DFT results

Al2As3B, (010) slab, about 11 Å thick (on the ordered crystal's own axes); PBEsol+D3; calculated band gap 0.52 eV
FrNbF6 (space group R-3); PBEsol; formation energy from the elements -3.17 eV/atom
Ga2OSc6 (space group Fm-3m); PBEsol; bulk modulus K 87 GPa
CuGa5 (space group I4/mcm), Co substituting for Cu, 1 in 4; LAK (remark: doubtful: it includes the strain energy of another functional's geometry); ΔE_sub -0.71 eV
CoInSc3 (space group P63/mmc); SCAN+rVV10; D(E) averaged from about 0.4 eV below to about 0.4 eV above E_F 0.794 states/eV per atom
AgIn5, (010) slab, about 13 Å thick; HSE06 (remark: doubtful); WF 4.23 eV
(110) BiIn2P surface (space group I-42d), 4.5 Å film; r²SCAN+SOC; specific surface energy 0.37 J m⁻²
BaSrPtGe (space group R3m), (11-20) surface, 11.0 Å film; r²SCAN+SOC (remark: doubtful: it includes the strain energy of another functional's geometry); specific surface energy 0.61 J m⁻²